| Compound | Symmetry | Case | Functional | Remark | Result |
|---|---|---|---|---|---|
| VPSe | Immm, orthorhombic | fixed NbPSe cell | GGA-PBEsol | - | D(E) averaged from about 0.2 eV below to about 0.2 eV above EF 0.920 states/eV per atom; spin polarization near the Fermi level 12.55 %; maximum atom-resolved spin moment 0.139 μ_B |
| Mg2Si2PSbAs2 | C2 | -3% biaxial strain in the (001) plane | r2SCAN meta-GGA | - | computed minimum direct energy gap 1.111 eV |
| ordered LaHf0.5Zr0.5Ge | Immm, orthorhombic | - | PET-OMat-S (machine-learned potential) | - | B0 61 GPa |
| IrCu2 | P-3m1, trigonal | - | HSE06 hybrid DFT | - | elastic constant C13 113.1 GPa; elastic constant C33 309.3 GPa; elastic constant C44 62.27 GPa; Poisson's ratio from the Hill-averaged bulk and shear moduli 0.309; vL (polycrystal) 4.856 km/s; polycrystalline shear wave velocity 2.553 km/s |
| Hf2CrN | Immm, orthorhombic | - | HSE06 hybrid DFT | doubtful: it relaxed to a cell whose proportions differ from the given one's by over 8% | formation enthalpy -0.7 eV/atom |
| LiCuZnSnS2Se2 | P1 | - | optB88-vdW | - | formation enthalpy -0.7 eV/atom |
| CdGa3 | P4/mmm, tetragonal | - | GGA-PBEsol | without LO-TO splitting | ω_max(Γ) 146 cm⁻¹ |
| Rb2YScSe4 | P2/m, monoclinic | - | r2SCAN meta-GGA | - | direction-averaged hole mass mh (harmonic mean) 0.451 mₑ |